First-principles data

Cl-terminated Si(110), reaction AsH3(g) + Cl* → AsH2* + HCl(g) (exchange with a surface group; the two bonds swap partners) at a surface Si atom, periodic cell with a 1.25 nm² cross section | HSE06-D3(BJ)//r²SCAN+rVV10 with a ωB97M-V cluster correction (remark: not checked against measurements; includes the strain of a crowded layer) | activation barrier (from the adsorbed state): 3.32 eV | transition-state energy (relative to the separated reactants): 3.14 eV
α-cristobalite SiO2(101) with 2.4 OSiMe3 and 2.4 OH per nm², etch step (*O)Si(CH3)3 + H2O(g) → *OH + Si(CH3)3(OH)(g) (H2O breaking the last Si-O back bond), 1.63 nm² cell | HSE06-D3(BJ)//r²SCAN+rVV10 (remark: r2SCAN+rVV10 missed its lab check on barriers; a higher saddle may lie on the way) | activation barrier (from the adsorbed state): 1.86 eV | transition-state energy (relative to the separated reactants): 1.11 eV | reverse barrier (from the adsorbed products): 1.83 eV
fluorinated monoclinic HfO2(-111), with 18.3 F per nm², etch step *HfF4 + *O + HF(g) + H2O(g) → *HfF4-F + *O-H + H2O(g) (HF splitting its H-F bond over HfF4 and O, with H2O as the proton's relay), at a site where one Hf atom starts bonded to O at 1.96, O at 1.98, O at 2.22, F at 2.01, F at 2.05, F at 2.14, F at 2.34 Å, 1.31 nm² cell | r²SCAN+rVV10 (remark: not checked against measurements; a barrierless path may exist; a better way to the gas may need less; a higher saddle may lie on the way; a lower path may exist; no saddle was found; other bonds change too; the surface is metastable, as it has a lower form) | activation barrier (from the start of the path): 2.47 eV
Si₀.₅Ge₀.₅(100) fully covered by OH–Si–Ge–H dimers, with the adsorbates on alternating sides of the row, etch step (*Ge)(*GeH)(*Si)Si(OH) + H2O(g) + H2O(g) → (*Ge)(*GeH)Si(OH)2 + *SiH + H2O(g) (H2O breaking the Si-Si back bond, with a second H2O as the proton's relay), reactant geometry at Si: r(Si–O) = 1.66, r(Si–Si) = 2.36, r(Si–Ge) = 2.40 and 2.47 Å, scissile bond 2.36 Å, A_cell = 1.22 nm² | rev-vdW-DF2//r²SCAN+rVV10 (remark: r2SCAN+rVV10 missed its lab check on barriers; one random arrangement of the alloy) | activation barrier (from the adsorbed state): 1.67 eV | transition-state energy (relative to the separated reactants): 0.36 eV | reverse barrier (from the adsorbed products): 1.34 eV
clean (100)-oriented TiN surface, reaction MoOF4 → MoOF3* + F* at a full inhibitor layer of acetylacetone (enol) (bound by Hacac → C5H7O2* + ½ H2; 3.4 per nm²), lateral cell area: 1.78 nm² | rev-vdW-DF2//r²SCAN+rVV10 (remark: not checked against measurements; its electronic state is in doubt; the adsorbed precursor is ionized, so this holds only at about one per cell) | activation barrier (from the adsorbed state): 1.78 eV
Ge(100)-(2×1), with one H on each dimer atom, etch step (*Ge)2(*GeH)GeH + HF(g) → (*Ge)2GeHF + *GeH2 (HF breaking the Ge-Ge dimer bond), 1.28 nm² cell | HSE06-D3(BJ)//r²SCAN+rVV10 with a ωB97M-V cluster correction (remark: r2SCAN+rVV10 missed its lab check on barriers) | activation barrier (from the adsorbed state): 1.52 eV | transition-state energy (relative to the separated reactants): 1.38 eV | reverse barrier: 1.74 eV
hydroxylated anatase TiO2(001), with 4.7 terminal OH per nm², reaction O-H* + (O)2TiCl2* → (O)3TiCl* + HCl (later ligand exchange; following O-H* + TiCl4 → O-TiCl3* + HCl and then O-H* + O-TiCl3* → (O)2TiCl2* + HCl; the grafted Ti is bonded to two O of the surface), 1.28 nm² cell | HSE06-D3(BJ)//r²SCAN+rVV10 (remark: r2SCAN+rVV10 missed its lab check on barriers; may be largely strain) | activation barrier: 1.22 eV | reverse barrier (from an intermediate): 0.54 eV
a-Al₂O₃ (7.2 OH/nm²), reaction InMe3 → InMe2* + Me* (InMe3 = trimethylindium), lateral cell area: 1.11 nm² | rev-vdW-DF2//r²SCAN+rVV10 (remark: r2SCAN+rVV10 missed its lab check on barriers; includes a surface proton's move; one patch of a glass that a learned potential made; the slab has a lower form) | activation barrier (from the adsorbed state): 0.33 eV
bare Ru(0001) facet, reaction NMe2* → NMe* + CH3* (ligand's decomposition on a metal; following HNMe2 → NMe2* + H), 1.01 nm² slab cell | rev-vdW-DF2//r²SCAN+rVV10 (remark: a lower path may exist) | activation barrier: 1.41 eV | reverse barrier: 2.31 eV
Cu (111), bare, reaction RuCp2 → Ru(C5H5)* + C5H5* (RuCp2 = bis(cyclopentadienyl)ruthenium), lateral cell area: 0.88 nm² | rev-vdW-DF2//r²SCAN+rVV10 (remark: r2SCAN+rVV10 missed its lab check on barriers; the saddle may be that of another motion) | activation barrier (from the adsorbed state): 2.63 eV | transition-state energy (relative to the separated reactants): 2.06 eV
hydroxylated wurtzite ZnO(0001) with 5.6×10¹⁴ cm⁻² bridging OH groups, reaction O-H* + O-GaMe2* → (O)2GaMe* + CH4 (later ligand exchange; following O-H* + GaMe3 → O-GaMe2* + CH4; the grafted Ga is bonded to one O and one OH of the surface), 1.08 nm² slab cell | ωB97M-V//r²SCAN+rVV10 (remark: r2SCAN+rVV10 missed its lab check on barriers; may be largely strain; the polar slab has an unscreened field) | activation barrier (from an intermediate): 1.29 eV | reverse barrier (from an intermediate): 1.01 eV
clean (0001) face of β-Si₃N₄, reaction Hf(NMe2)3* → Hf(NMe2)2* + NMe2* (further dissociation; following Hf(NMe2)4 → Hf(NMe2)3* + NMe2*; the grafted Hf is bonded to one N of the surface), 1.50 nm² slab cell | HSE06-D3(BJ)//r²SCAN+rVV10 (remark: not checked against measurements; a lower path may exist; other bonds change too) | activation barrier (from the start of the path): 3.85 eV | reverse barrier: 2.54 eV | overall barrier (largest rise from any state to a later one): 3.85 eV